Calculated properties

At the RPBE level, Ta diffusion along the Σ11 (113)[1-10] symmetric tilt grain boundary in fcc Ir (remark: the same calculation in r2SCAN missed its lab check) shows an E$_a$ along [1$\bar{1}$0], with any defect formation energy included of 2.56 eV, an E$_a$ along [33$\bar{2}$], with any defect formation energy included of 3.69 eV, an activation energy in the easiest direction minus the bulk value of -1.55 eV and an activation energy in the easiest direction minus the bulk value, plus the segregation energy of -1.63 eV.

At the r2SCAN meta-GGA level, O diffusion along the Σ13 (510)[001] symmetric tilt grain boundary in fcc Cu (remark: this method missed its lab check) shows an E$_a$ along [001], with any defect formation energy included of 0.38 eV, an E$_a$ along [1$\bar{5}$0], with any defect formation energy included of 1.48 eV, an activation energy in the easiest direction minus the bulk value of -0.21 eV and an activation energy in the easiest direction minus the bulk value, plus the segregation energy of -1.56 eV.

At the DFT (PBEsol) level, W diffusion along the Σ3(112)[1$\bar{1}$0] symmetric tilt GB in fcc Rh (remark: the same calculation in r2SCAN missed its lab check) shows an E$_a$ along [1$\bar{1}$0], with any defect formation energy included of 3.03 eV, an E$_a$ along [11$\bar{1}$], with any defect formation energy included of 3.12 eV, an activation energy in the easiest direction minus the bulk value of -1.41 eV and an activation energy in the easiest direction minus the bulk value, plus the segregation energy of -1.48 eV.